Task: estimate the DD-PBE0 on HSE06 geometries result for Si on C's site next to Ti on Si's site in 4H-SiC in P63mc (4H polytype, charge -1, spin 1/2, on the quasi-cubic site of C and the quasi-cubic site of Si, about Cs symmetry, nucleus: Si with 3 Si at 2.17 Å and 1 Ti at 2.35 Å, part of the defect, 2.35 Å from the atom with the most spin) (remark: the isotropic part lacks core polarization).
Answer: ²⁹Si isotropic hyperfine coupling constant 24.1 MHz and anisotropic HF interaction constant b for ²⁹Si (defined by A∥ = a + 2b) 0.38 MHz

Q: What does HSE give for nitrogen incorporated on the oxygen sublattice in hafnon (hafnium orthosilicate) (total spin moment of 1 μB in the +4 charge state and 2 μB in the +3 charge state) (remark: it has rearranged away from the named sites; the same atoms are lower as another defect; one charge is never the lowest (negative U); the spin is unsure; one vibration describes it poorly; such values missed their lab check)?
A: The effective phonon frequency ħΩ for charge state +4 in the +4/+3 configuration coordinate diagram is 61 meV, the Huang–Rhys factor S for relaxation in charge state +3 from the geometry of charge state +4 is 7.3, the effective phonon frequency ħΩ for charge state +3 in the +4/+3 configuration coordinate diagram is 53 meV and the emission linewidth at 0 K for electron capture by the +4 charge state is 0.42 eV.

Q: What does r²SCAN on HSE06 geometries give for silicon incorporated on the hafnium sublattice next to silicon incorporated on the hafnium sublattice in monoclinic hafnium dioxide in P2₁/c, #14 (charge -1, spin 1/2, about C1 symmetry, nucleus: O with 1 Si at 1.67 Å and 2 Hf at 2.12 to 2.19 Å, 1.67 Å from the atom with the most spin) (remark: this charge is never the stable one; in a test radical the isotropic part was over 25% off the all-electron value)?
A: The ¹⁷O isotropic hyperfine coupling constant is -53.6 MHz and the ¹⁷O dipolar hyperfine coupling T (A∥ = a_iso + 2T) is -7.45 MHz.

Q: What does r²SCAN give for substitutional Hf on the Zr site in amorphous Zr₄₁Si₁₁N₄₈ (mean value over the sites sampled) (remark: not checked against measurements; a learned potential made the glass)?
A: The E_f of the substitutional defect relative to bulk Hf and bulk Zr is -0.12 eV.

Q: What does HISS give for interstitial H in amorphous In2O3 (in cells of 150 atoms) (150-atom sample no. 5, Fermi level at the conduction band minimum, against ½H2) (remark: a learned potential made the glass; not checked against measurements)?
A: The E_f at the most stable site (q = +1) is -1.20 eV, the energy of formation at the most favourable site (charge -1, only the hydride included at -1) is 1.09 eV and the formation energy at the energetically preferred site for a hydroxyl beside a pair of trapped electrons, net charge -1 is 0.78 eV.

Q: What does RPBE//r²SCAN+rVV10 give for the etch reaction MnCl2(s) + 2 CH3OH(g) → Mn(OCH3)2(g) + 2 HCl(g) of MnCl₂(s) in R-3m (remark: only r2SCAN+rVV10 has a lab check's verdict)?
A: The energy of the overall reaction per atom removed is 2.55 eV.

Q: What does harmonic transition-state theory on RPBE//rev-vdW-DF2 give for the reaction Co(EtCp)2* → Co(EtCp)* + (EtCp)* on Si-terminated CoSi2(111) precovered with 5.4 Cl per nm² (in-plane cell area 1.49 nm²) (remark: includes a transfer of charge that depends on the cell, and is probably overstated; the saddle has no imaginary mode on a rigid slab; DFT didn't follow the whole path; the saddle is mainly another motion than the bond's breaking; may be too fast, as any rise to the separated fragments isn't counted)?
A: The log10 of the forward rate coefficient in s⁻¹ at 200 °C is -25.5, the log10 of the forward rate coefficient in s⁻¹ at 300 °C is -19.0 and the log10 of the forward rate coefficient in s⁻¹ at 400 °C is -14.4.

Task: estimate the binary-encounter-Bethe (BEB) theory on G0W0 levels//ωB97X-D3(BJ) result for gaseous Bi(OtBu) (name: (tert-butoxo)bismuth) (remark: not checked against measurements).
Answer: total cross section for ionization by electron impact at 50 eV 18.1 Å², total cross section for ionization by electron impact at 70 eV 18.7 Å², total cross section for ionization by electron impact at 100 eV 17.9 Å², total cross section for ionization by electron impact at 200 eV 13.9 Å², total cross section for ionization by electron impact at 500 eV 8.03 Å² and total cross section for ionization by electron impact at 1000 eV 4.83 Å²

Q: What does r²SCAN+rVV10 give for the reaction O-Zr(C5H5)(NMe2)2* + O3 → O-Zr(C5H5)(NMe2)(NMeCH2-OOOH)* (oxidant's insertion; following O-H* + ZrCp(NMe2)3 → O-Zr(C5H5)(NMe2)2* + HNMe2; the grafted Zr is bonded to two O of the surface) on hydroxylated m-ZrO₂(1̄11) (4.5 bridging OH nm⁻²) (A = 1.33 nm² per surface cell) (remark: not checked against measurements; a barrierless path may exist; a lower path may exist; a spin crossing wasn't calculated; an electron probably moves on adsorption; one determinant describes ozone poorly; other bonds change too; the surface has already gained unpaired spins)?
A: The activation barrier from the adsorbed state is 1.05 eV.

Task: estimate the binary-encounter-Bethe (BEB) theory on G0W0 levels//ωB97X-D3(BJ) result for gaseous Ge2H4 (name: digermene) (remark: not checked against measurements).
Answer: total cross section for ionization by electron impact at 10 eV 0.793 Å², total cross section for ionization by electron impact at 12 eV 1.61 Å², total cross section for ionization by electron impact at 15 eV 3.42 Å², total cross section for ionization by electron impact at 20 eV 5.93 Å², total cross section for ionization by electron impact at 30 eV 8.80 Å² and total cross section for ionization by electron impact at 50 eV 10.0 Å²

Q: What does r²SCAN give for boron incorporated on the magnesium sublattice in magnesia (total spin moment of 1 μB in the 0 charge state and 0 μB in the -1 charge state) (remark: one vibration describes it poorly; such values missed their lab check)?
A: The Huang–Rhys factor S for relaxation in charge state 0 from the geometry of charge state -1 is 35, the effective phonon frequency ħΩ for charge state 0 in the 0/-1 configuration coordinate diagram is 73 meV, the effective phonon frequency ħΩ for charge state -1 in the 0/-1 configuration coordinate diagram is 48 meV and the free-to-bound emission linewidth at 0 K (hole capture in charge state -1) is 0.56 eV.

Task: estimate the result of a mean-field microkinetic model on optB88-vdW//rev-vdW-DF2 (worse than guessing on published processes) for thermal ALD of Ru on Ru(10-11) from Ru(PhEt)(chd), then H2O (doses: 10 Pa for 2 s then 100 Pa for 10 s, with 5 s purges, PhEt: ethylbenzene, chd: 1,3-cyclohexadiene) (remark: this model missed its lab check; the model has no sink for the precursor's carbon, so any that stays limits growth; no growth of Ru, with solid C favoured; that may be false, as this functional puts deposition too far uphill).
Answer: net growth per cycle of ruthenium at a deposition temperature of 100 °C 0.00 atoms/nm² and net growth per cycle of ruthenium at a deposition temperature of 200 °C 0.00 atoms/nm²

Q: What does PBEsol on HSE06 geometries give for a phosphorus vacancy next to silicon incorporated on the indium sublattice in indium(III) phosphide (charge +1, spin 1/2, about Cs symmetry, nucleus: In with 4 P at 2.54 to 2.60 Å, 4.02 Å from the atom with the most spin) (remark: the isotropic part lacks core polarization)?
A: The ¹¹⁵In isotropic hyperfine constant is 178 MHz and the b(¹¹⁵In) (A∥ = a + 2b) is 12.6 MHz.

Q: What does HSE give for sulfur incorporated on the oxygen sublattice next to hafnium incorporated on the silicon sublattice in α-quartz silicon dioxide (charge -1, spin 1/2, about C1 symmetry, nucleus: Si with 4 O at 1.60 to 1.62 Å, 4.89 Å from the atom with the most spin) (remark: this charge is never the stable one)?
A: The N↑ − N↓ in the atom's Voronoi cell is 0.009 electrons, the s-orbital spin population in the atom's PAW sphere is 0.004 electrons, the spin-up minus spin-down p occupation in the atom's PAW sphere is 0.004 electrons and the d contribution to the site's PAW-sphere spin magnetisation is 0.001 electrons.

Q: What does BEEF-vdW on rescaled rev-vdW-DF2 geometries give for Rh in place of one Co atom 3.0 Å below the Co/Si-terminated CoSi(100) surface (remark: the same calculation in rev-vdW-DF2 missed its lab check on pure metals; the clean slab may be magnetic)?
A: The formation energy of substitutional Rh on the Co site, referenced to solid Rh and ferromagnetic solid Co is -0.11 eV.

Task: estimate the r²SCAN+rVV10 result for an In atom (in C2H6In; bonded to 2 C, and to 2 O of the surface) of the adsorbed product of the step O-H* + InMe3 → O-InMe2* + CH4 on hydroxylated h-La₂O₃(0001) with 10.0 OH nm⁻² (surface coverage 0.83 nm⁻²) (remark: one of several forms of this termination; the surface is metastable, as it has a lower form; the product may have lower forms).
Answer: minimum In–C bond length 2.18 Å, maximum In–C bond length 2.19 Å, smallest r(In–O) to a substrate atom 2.11 Å, longest adsorbate–surface In–O bond 2.16 Å and vertical distance above the highest heavy atom of the adsorbate-free surface 1.1 Å

Task: estimate the rev-vdW-DF2 result for the band of the rock of GeH3 bonded to Si (mixed with the motion of the slab's own bonds; 2 modes per cell) at the reacting site after the step GeH4(g) → GeH3* + H* (at the two atoms of one dimer (bare Si and bare Si)) on 2×1 reconstruction of clean Si₀.₅Ge₀.₅(001) (in-plane cell area of 2.5 nm²) (remark: not checked against measurements; the product may have lower forms).
Answer: IR intensity per cell from the dynamic dipole normal to the surface 1.2 km/mol

Q: What does r²SCAN on r²SCAN+rVV10 geometries give for 2H-MoSe2 (P63/mmc) with I on 1% of the Se sites (3.2×10²⁰ cm⁻³) (bulk layered crystal, periodic array of neutral dopants, at the undoped r2SCAN+rVV10 lattice, no spin-orbit coupling) (remark: not checked against measurements)?
A: The projection of the CBM state onto I is 2.4 % and the exchange splitting of the conduction band minimum (minority minus majority spin) is 0.017 eV.

Task: estimate the r²SCAN-D4//ωB97X-D3(BJ) result for the product complex of the gas-phase reaction CoCp2 + SiF(OSiH3)3 → CoCpF + Si(OSiH3)3(cyclo[CHCHCHCHCH]) (doublet; second reactant: a molecular model of a fluoride; surface modeled: silica) (remark: not checked against measurements).
Answer: ΔH(298 K) relative to separated reactants 126.1 kJ mol⁻¹

Q: What does PBEsol on HSE06 geometries give for vanadium incorporated on the aluminum sublattice in aluminum nitride (charge +1, spin 1/2, about Cs symmetry, nucleus: V with 4 N at 1.87 to 1.91 Å, part of the defect and with the most spin) (remark: not a gapped ground state in this method; sensitive to the k-mesh)?
A: The N↑ − N↓ in the atom's Voronoi cell is 0.918 electrons.

Q: What does r²SCAN with HSE06 band edges give for a nickel interstitial in ζ-niobia (remark: a further charge may be stable; a lower state may be missing)?
A: The maximum stable charge state is 4 e and the lowest thermodynamically stable charge state is 0.00 e.

Task: estimate the PBEsol on HSE06 geometries result for manganese incorporated on the boron sublattice in boron nitride in F4̄3m, #216 (charge +1, spin 1/2, about D2d symmetry, nucleus: N with 3 B at 1.55 to 1.57 Å and 1 Mn at 1.75 Å, 1.75 Å from the atom with the most spin, mean of 4 alike) (remark: not a gapped ground state in this method; the sign means little, as η is near 1).
Answer: ¹⁴N nuclear quadrupole coupling constant -0.13 MHz

Task: estimate the r²SCAN result for a vacancy of Be next to interstitial H in wurtzite BeO in P63mc (charge -1, Cs symmetry, local vibrational mode: the 3rd highest of 3, a bend or wag of H across its bond to O) (remark: its lab check passed, but had no case like this; may lie within the host's longitudinal optical band).
Answer: harmonic frequency 1103 cm-1

Task: estimate the HSE result for interstitial oxygen near the interfaces of SiO₂ on the polar basal faces of 4H-SiC (3.9 Å into the amorphous SiO₂ from interface 2, the C face, (0001̄), of 4H-SiC against SiO₂, bonded to 2 Si at charge 0, bonded to 2 Si at charge -2) (remark: one site in one model; its rebonding leaves an atom further out short of a bond; the defect moves or rebonds away from this site; this method missed its lab check).
Answer: ΔQ = (Σ m_i ΔR_i²)^½ between charge states 0 and -1 1.6 amu^½ Å